Simulation summary

| crystal | symmetry | case | theory | remark | result |
|---|---|---|---|---|---|
| Sr<sub>2</sub>Ca<sub>2</sub>AsPBr<sub>2</sub> | I4/mmm, #139 | - | AM05 | - | theoretical band gap 0.0 eV |
| Bi<sub>3</sub>TeSe<sub>2</sub> | P3m1, #156 | V<sub>Bi</sub><sup>0</sup> center (site 6 of 6), 36-atom cell | rev-vdW-DF2 | doubtful: the moment doesn't fit the electron count, so bands are partly filled on this k-mesh | net spin moment of the cell 0.801 μB; largest spin moment on one atom 0.066 μB |
| CsCd<sub>4</sub>P<sub>3</sub> | R-3m, #166 | (11-20) surface plane, 4.3 Å film | DFT-PBEsol | - | ionization potential 3.4 eV |
| NiBi<sub>2</sub>TiS<sub>6</sub> | R3, #146 | Ge<sub>Bi</sub> center (site 2 of 2), 1 in 8 | DFT-r2SCAN | not the ground state | net spin moment of the cell 9 μB; largest spin moment on one atom 1.344 μB |
| CuSb<sub>4</sub>AlTe<sub>8</sub> | C2/m, #12 | - | DFT (LDA) | doubtful: it includes the strain energy of another functional's geometry | energy of formation -0.1 eV per atom |
| SbVS<sub>4</sub> | P-6m2, #187 | Pb<sub>Sb</sub> center, 1 in 4 | MACE-MPA-0 (machine-learned potential) | doubtful: it includes the strain energy of another functional's geometry | substitution energy 0.9 eV |
| Si<sub>2</sub>C<sub>3</sub> | I-4m2, #119 | B<sub>C</sub> center (site 4 of 4), 16.7% B | DFT (LDA) | - | theoretical gap between filled and empty levels 0.000 eV |
| Ga<sub>6</sub>P<sub>3</sub>As<sub>2</sub>Sb | P3m1, #156 | - | rSCAN | doubtful | theoretical gap between filled and empty levels 0.000 eV |